Within DFT-HSE06, Mg on Si's site next to interstitial Li in alpha-quartz SiO2 [P3221] (charge 0, spin 1/2, about C1 symmetry, nucleus: O with 1 Si at 1.67 Å and 1 Mg at 1.99 Å, with the most spin) is found to have a principal ¹⁷O hyperfine value (smallest in size) of 87.8 MHz, a principal ¹⁷O hyperfine value (middle in size) of 89.0 MHz, a principal ¹⁷O hyperfine value (largest in size) of -307 MHz and a core-polarization part of the isotropic ¹⁷O hyperfine coupling of 109 MHz.

Mg on Al's site next to Si on Al's site in alpha-Al2O3 [R-3c] (charge -1, spin 1/2, about C1 symmetry, nucleus: O with 3 Al at 1.79 to 1.92 Å, 2.32 Å from the atom with the most spin) was studied in DFT-HSE06 (remark: this charge is never the stable one), where its principal ¹⁷O hyperfine value (smallest in size) equals -79.9 MHz, its principal ¹⁷O hyperfine value (middle in size) equals -80.0 MHz, its principal ¹⁷O hyperfine value (largest in size) equals -113 MHz and its core-polarization part of the isotropic ¹⁷O hyperfine coupling equals 7.62 MHz.

Ba on Hf's site next to Zr on Hf's site in monoclinic HfO2 [P21/c] (charge -1, spin 1/2, about C1 symmetry, nucleus: O with 1 O at 2.04 Å and 4 Hf at 2.12 to 2.74 Å, with the most spin) was studied in DFT-HSE06 (remark: this charge is never the stable one), where its principal ¹⁷O hyperfine value (smallest in size) equals 0.46 MHz, its principal ¹⁷O hyperfine value (middle in size) equals -1.19 MHz, its principal ¹⁷O hyperfine value (largest in size) equals -257 MHz and its core-polarization part of the isotropic ¹⁷O hyperfine coupling equals 73.4 MHz.

Hf on Zr's site next to Mg on Zr's site in monoclinic ZrO2 [P21/c] (charge -1, spin 1/2, about C1 symmetry, nucleus: O with 1 Hf at 2.05 Å and 2 Zr at 2.08 to 2.21 Å, 2.68 Å from the atom with the most spin) was studied in DFT-HSE06 (remark: this charge is never the stable one), where its principal ¹⁷O hyperfine value (smallest in size) equals -2.53 MHz, its principal ¹⁷O hyperfine value (middle in size) equals -2.93 MHz, its principal ¹⁷O hyperfine value (largest in size) equals -30.9 MHz and its core-polarization part of the isotropic ¹⁷O hyperfine coupling equals 7.83 MHz.

The Mg_Hf–F_O complex in ordered Hf0.5Zr0.5O2 [No. 7] (polar orthorhombic phase, Hf and Zr in alternate (001) planes, charge 0, spin 1/2, on the O site with 1 Hf and 2 Zr at a mean 2.11 Å, about C1 symmetry, nucleus: O with 2 Hf at 2.02 to 2.21 Å and 1 Zr at 2.17 Å, 2.6 Å from the atom with the most spin) was studied in DFT-HSE06 (remark: this charge is never the stable one), where its principal ¹⁷O hyperfine value (smallest in size) equals -1.44 MHz, its principal ¹⁷O hyperfine value (middle in size) equals -1.68 MHz, its principal ¹⁷O hyperfine value (largest in size) equals -38.1 MHz and its core-polarization part of the isotropic ¹⁷O hyperfine coupling equals 10.2 MHz.

Hg_Ge in rutile germanium oxide [No. 136] (charge +1, spin 1/2, about D2h symmetry, nucleus: O with 3 Ge at 1.86 to 1.89 Å, 4.38 Å from the atom with the most spin, mean of 2 alike) was studied in DFT-HSE06, where its principal ¹⁷O hyperfine value (smallest in size) equals -5.19 MHz, its principal ¹⁷O hyperfine value (middle in size) equals -5.35 MHz, its principal ¹⁷O hyperfine value (largest in size) equals -27.0 MHz and its core-polarization part of the isotropic ¹⁷O hyperfine coupling equals 5.80 MHz.

B on Si's site next to Ti on Hf's site in HfSiO4 [I41/amd] (charge 0, spin 1/2, about Cs symmetry, nucleus: O with 1 Ti at 2.03 Å, 1 B at 2.27 Å and 1 Hf at 2.31 Å, with the most spin) was studied in DFT-HSE06 (remark: a lower, rearranged state exists), where its principal ¹⁷O hyperfine value (smallest in size) equals 87.3 MHz, its principal ¹⁷O hyperfine value (middle in size) equals 92.5 MHz, its principal ¹⁷O hyperfine value (largest in size) equals -309 MHz and its core-polarization part of the isotropic ¹⁷O hyperfine coupling equals 116 MHz.

Co_Mg in MgO (magnesium monoxide) (charge +2, spin 1/2, about D3d symmetry, nucleus: O with 6 Mg at 2.09 to 2.12 Å, 3.62 Å from the atom with the most spin, mean of 2 alike) was studied in DFT-HSE06, where its principal ¹⁷O hyperfine value (smallest in size) equals -0.76 MHz, its principal ¹⁷O hyperfine value (middle in size) equals -0.76 MHz, its principal ¹⁷O hyperfine value (largest in size) equals -2.79 MHz and its core-polarization part of the isotropic ¹⁷O hyperfine coupling equals 0.36 MHz.